{"compound": "BaCu2S3SeSn", "space_group": "P1, No. 1", "method": "r²SCAN", "RI for light linearly polarised in the direction θ = 69° (from z), φ = −80° (from x)": 2.338, "RI for light linearly polarised in the direction θ = 64° (from z), φ = 180° (from x)": 2.702, "RI for light linearly polarised in the direction θ = 34° (from z), φ = 44° (from x)": 2.890}
{"compound": "AlBBaO4", "space_group": "Cm, No. 8", "method": "r²SCAN", "RI for light linearly polarised in the direction θ = 43° (from z), φ = 180° (from x)": 1.673, "RI for light linearly polarised in the direction θ = 47° (from z), φ = 0° (from x)": 1.697, "refractive index for polarisation parallel to the b-axis": 1.699}
{"compound": "γ-Hf(H2PO4)(PO4)·2H2O", "method": "r²SCAN and r²SCAN+rVV10", "n (E ∥ z)": 1.547, "refractive index for polarisation parallel to the b-axis": 1.556, "index of refraction for a-polarized light": 1.599}
{"compound": "ordered W0.5Mo0.5O3", "space_group": "Amm2, No. 38", "method": "r²SCAN", "index of refraction for a-polarized light": 2.494, "refractive index for polarisation parallel to the b-axis": 2.200, "n (E ∥ c)": 2.065}
{"compound": "GaAlO3", "space_group": "Pna21", "method": "r²SCAN", "index of refraction for a-polarized light": 1.858, "refractive index for polarisation parallel to the b-axis": 1.849, "n (E ∥ c)": 1.852}
{"compound": "Ag2S2Se2SiSr", "space_group": "C2, No. 5", "method": "r²SCAN", "RI for light linearly polarised in the direction θ = 60° (from z), φ = 0° (from x)": 2.343, "RI for light linearly polarised in the direction θ = 30° (from z), φ = 180° (from x)": 2.510, "refractive index for polarisation parallel to the b-axis": 2.589}
{"compound": "BaP2SrZn", "space_group": "Cmc21, No. 36", "method": "r²SCAN", "index of refraction for a-polarized light": 2.960, "refractive index for polarisation parallel to the b-axis": 2.923, "n (E ∥ c)": 2.968}
{"compound": "Ag5BiF8", "space_group": "I-4", "method": "r²SCAN", "ordinary refractive index": 1.946, "n (E ∥ c)": 1.977}
{"compound": "Ba2Sr2BiSbO", "space_group": "I4mm", "method": "r²SCAN and r²SCAN+rVV10", "ordinary refractive index": 2.908, "n (E ∥ c)": 2.686}
{"compound": "CuAlTeS", "space_group": "I212121", "method": "r²SCAN", "index of refraction for a-polarized light": 2.720, "refractive index for polarisation parallel to the b-axis": 2.708, "n (E ∥ c)": 2.734}
{"compound": "AgGaTe4Zn2", "space_group": "I-42m, No. 121", "method": "r²SCAN and r²SCAN+rVV10", "ordinary refractive index": 2.963, "n (E ∥ c)": 2.964}
{"compound": "O5V2", "space_group": "Fdd2, No. 43", "expt.": "O5V2 (Pmmn): refractive index = 2.42", "method": "r²SCAN", "index of refraction for a-polarized light": 1.827, "refractive index for polarisation parallel to the b-axis": 1.879, "n (E ∥ c)": 1.581}
{"compound": "Al2MgSeTe3", "space_group": "P1, No. 1", "method": "r²SCAN and r²SCAN+rVV10", "RI for light linearly polarised in the direction θ = 73° (from z), φ = −82° (from x)": 2.434, "RI for light linearly polarised in the direction θ = 89° (from z), φ = 9° (from x)": 2.451, "RI for light linearly polarised in the direction θ = 17° (from z), φ = 102° (from x)": 2.487}
{"compound": "BiGaO3", "space_group": "Pmc21, No. 26", "method": "r²SCAN", "index of refraction for a-polarized light": 2.390, "refractive index for polarisation parallel to the b-axis": 2.219, "n (E ∥ c)": 2.195}
{"compound": "huntite-type Al3B4HoO12", "method": "r²SCAN", "ordinary refractive index": 1.778, "n (E ∥ c)": 1.705}
{"compound": "B6BrCs3H12Se4", "space_group": "P63mc, No. 186", "method": "r²SCAN", "ordinary refractive index": 1.755, "n (E ∥ c)": 1.756}